Mn₄GeS₈, (001)-oriented film, around 14 Å in thickness, indices relative to the ordered structure's axes, outermost S exchanged for Se; PBEsol+DMFT; maximum long-time d-shell magnetic moment in the paramagnetic phase: 1.896 μ_B; highest instantaneous on-site magnetic moment of the d electrons: 2.591 μ_B
Ni3In (P63/mmc), (10-10) surface, 4.6 Å film; PBEsol+DMFT; maximum long-time d-shell magnetic moment in the paramagnetic phase: 0.378 μ_B; highest instantaneous on-site magnetic moment of the d electrons: 1.023 μ_B; mass enhancement factor: 2.252